DFT results

Compound & Space group & System & Theory & Remark & ¹³⁹La isotropic hyperfine coupling constant [MHz] & ¹³⁹La dipolar hyperfine term A$_{dip}$ (A∥ = A$_{iso}$ + 2A_dip) [MHz] \\
\hline
hexagonal La$_{2}$O$_{3}$ & P-3m1 & lanthanum-site chromium, charge -1, spin 2, about C1 symmetry, nucleus: La with 7 O at 2.34 to 2.77 Å, 4.03 Å from the atom with the most spin & DFT-HSE06 & hardly checked against measurements for such a metal; the isotropic part lacks core polarization & 1.54 & 0.26 \\